DFT results

ordered In0.25Al0.75N (space group Cm) by DFT (r2SCAN) → directionally averaged linear thermal expansion coefficient α_L at 1300 K 6.1 ppm/°C